Computed values

Task: estimate the PET-OMat-S (machine-learned potential) result for cubic Mo6SnPb (space group Pm-3).
Answer: energy of mixing from Mo3Sn and Mo3Pb in the Pm-3n structure 2.447 meV/atom